We ran r2SCAN+rVV10 on the reaction GaCl3(g) → GaCl2* + Cl* (dissociative adsorption; GaCl2 goes to the N atom and Cl to the Al atom) at two top atoms that face each other across a trough (bare Al and bare N) on clean (10-10) face of AlN (1.23 nm² cell) (remark: other bonds change too) and found that its d(Ga–N) at the TS (bond formed) is 1.96 Å, its d(Cl–Al) at the TS (bond formed) is 2.22 Å, its TS bond length of the Ga–Cl bond that is cleaved is 3.51 Å and its lower bound on the imaginary frequency of the transition state is 30 cm⁻¹.